1. amorphous HfAl2O5, reaction Hf-O + H2 → Hf-H + H-O of one molecule with one Hf-O bond, mean over 3 typical bonds: r2SCAN+rVV10 (remark: this method missed its lab check on reaction energies; a learned potential made the glass; the search is unsure in glasses with a metal; at some sites the attacked bond doesn't fully break) ΔrE relative to the infinitely separated molecule and glass, negative if exoergic 1.93 eV
2. elementary step H2* → 2 H* on the Al-terminated (100) surface of RuAl bearing 5.6 preadsorbed I per nm², A = 1.07 nm²: optB88-vdW//rev-vdW-DF2 (remark: not checked against measurements; a stray imaginary mode, so a lower structure may lie near) ΔE_rxn (species adsorbed separately) -0.21 eV
3. H-covered Ge(001)-2×1, reaction CH3(g) + H* → CH4(g) (abstraction by a radical) at a surface Sn atom next to Ge, 2.56 nm² cell: r2SCAN+rVV10 (remark: not checked against measurements) energy of reaction between isolated reactants and isolated products -1.84 eV, reaction energy from separated reactants to adsorbed products, before desorption -1.98 eV, desorption energy E_des (gaseous product) 0.14 eV
4. bond-breaking step that turns adsorbed SiClI3 into adsorbed SiI3 plus chlorine adatom on Co/Si-terminated CoSi2(110): RPBE//rev-vdW-DF2 (remark: not checked against measurements) ΔE_rxn (species adsorbed separately) -0.96 eV
5. LaAlO3 glass, reaction Al-O + HF → Al-F + H-O of one molecule with one Al-O bond, one site chosen for a low-lying TS, bond length 1.76 Å, attacked Al neighbors: 4 O, leaving O neighbors: 1 Al + 3 La, angles to the bond: 84°, 123°, 131°: r2SCAN+rVV10 (remark: this method missed its lab check on reaction energies; a learned potential made the glass; other bonds change too; the search is unsure in glasses with a metal; the molecule falls apart with no barrier; the attacked bond doesn't fully break) ΔrE relative to the infinitely separated molecule and glass, negative if exoergic -2.02 eV
6. the reaction CH3NCCH2* → CH3N* + CH2C* on Al-terminated Ni2Al3(10-11): RPBE//rev-vdW-DF2 (remark: not checked against measurements) ΔE_rxn (species adsorbed separately) -0.41 eV
7. Rh(100) surface step *Rh(acac)2 → *Rh(CH3C(O)CHC(CH2)O)(acac) + *H, acac: acetylacetonate: r2SCAN+rVV10//rev-vdW-DF2 (remark: this method puts whole depositions too far uphill) ΔE_rxn (species adsorbed separately) -0.43 eV
8. cleavage of CH3CCHNCH3* into CH3NCHCCH2* and H* on the Al/Cu-terminated (101) surface of θ-phase CuAl2: optB88-vdW//rev-vdW-DF2 (remark: not checked against measurements; the surface itself rearranges) ΔE_rxn (species adsorbed separately) 0.12 eV